## K4NaCl5 (C2/m)
LDA results
calculated energy band gap: 5.13 eV